{"compound": "ordered In₀.₂Ga₀.₈As₀.₈Sb₀.₂", "space_group": "Cm", "method": "HSE12", "mean electron mass [m_e]": 0.05}
{"compound": "AuCuGa2O4", "space_group": "P-6m2", "method": "mBEEF", "remark": "doubtful: the cell isn't fully relaxed", "mean electron mass [m_e]": 0.43}